Calculated properties

(1 0 1)-oriented TaO<sub>2</sub>F surface (P4/mmm, No. 123); r2SCAN+rVV10; γ<sub>surf</sub>: 0.7 J/m²
BaPtGa (P213), (210) surface; r2SCAN+rVV10; γ<sub>surf</sub>: 0.9 J/m²
(1 1 3)-oriented TaNbMo surface (Fmm2, No. 42); r2SCAN meta-GGA; γ<sub>surf</sub>: 2.6 J/m²
(0 0 1)-oriented CaRh<sub>2</sub>Si<sub>2</sub> surface (I4/mmm, No. 139); r2SCAN+rVV10; γ<sub>surf</sub>: 1.5 J/m²
(2 1 1)-oriented K<sub>2</sub>Au surface (I4/mcm, No. 140); DFT (PBE); γ<sub>surf</sub>: 0.1 J/m²
(1 1 1)-oriented Pd<sub>8</sub>P surface (I4/mmm, No. 139); r2SCAN meta-GGA (remark: perhaps lowered by a distortion); γ<sub>surf</sub>: 1.2 J/m²
(1 1 0)-oriented BaPaO<sub>3</sub> surface (Pm-3m, No. 221), alternative termination; r2SCAN meta-GGA; γ<sub>surf</sub>: 1.1 J/m²
(2 1 1)-oriented CsCl-type LaIn surface (Pm-3m, No. 221); r2SCAN+rVV10; γ<sub>surf</sub>: 1.0 J/m²
(1 1 2)-oriented TaGa<sub>3</sub> surface (I4/mmm, No. 139); r2SCAN meta-GGA; γ<sub>surf</sub>: 1.2 J/m²
(1 1 6)-oriented LaRh<sub>2</sub>Si<sub>2</sub> surface (I4/mmm, No. 139); r2SCAN meta-GGA; γ<sub>surf</sub>: 1.5 J/m²
(0 0 1)-oriented Pb<sub>5</sub>Sn<sub>4</sub>Te<sub>10</sub> surface (C2/m, No. 12); r2SCAN meta-GGA; γ<sub>surf</sub>: 0.2 J/m²
La2O2Te (I4/mmm), (001) surface; r2SCAN+rVV10; γ<sub>surf</sub>: 0.9 J/m²
(1 0 -2)-oriented CaAlTeI<sub>3</sub> surface (P2<sub>1</sub>/m, No. 11); r2SCAN+rVV10; γ<sub>surf</sub>: 0.2 J/m²
(01-11)-oriented Li<sub>2</sub>ThN<sub>2</sub> surface (P-3m1, No. 164); r2SCAN meta-GGA; γ<sub>surf</sub>: 0.8 J/m²
(3 3 1)-oriented ThSe<sub>2</sub> surface (Fm-3m, No. 225); r2SCAN+rVV10; γ<sub>surf</sub>: 0.7 J/m²
(0 4 1)-oriented beta-WP<sub>2</sub> surface; DFT (PBE); γ<sub>surf</sub>: 1.7 J/m²